DFT results

A C atom (bonded to 3 H and N; one of 2 alike) of intact adsorbed SiMe3(NMe2) on dehydrated a-SiO$_2$ surface carrying free OH groups (1.4 per nm²) alongside strained, exposed Si atoms (adsorbate coverage of 0.69 per nm²) was studied in PBEsol ΔSCF on r²SCAN+rVV10 geometries (remark: its lab check passed, but had no case like this; one small patch, and a learned potential made the glass; the surface is metastable, as it has a lower form), where its core-level C 1s binding energy (from the vacuum level of the adsorbate-free surface, calibrated to one measured line) equals 291.85 eV.